conversion of surface-bound cyclo[C(C(C)(CH3))CHCHC(C)CHCH] to cyclo[C(C(C)(CH3))CHCC(C)CHCH] by O adatoms, with OH* as co-product, on Ru(10-11) by r2SCAN+rVV10//rev-vdW-DF2 (remark: the same calculation in rev-vdW-DF2 missed its lab check) => activation energy relative to the separately adsorbed reactants 1.68 eV
the reaction AlF* + H* → Al* + HF* on Mo(321) by optB88-vdW//rev-vdW-DF2 (remark: the same calculation in rev-vdW-DF2 missed its lab check) => activation energy relative to the separately adsorbed reactants 2.28 eV
CHCCCH2CHC* + O* → CHCCCHCHC* + OH* on Rh(211) by RPBE//rev-vdW-DF2 => activation energy relative to the separately adsorbed reactants 1.28 eV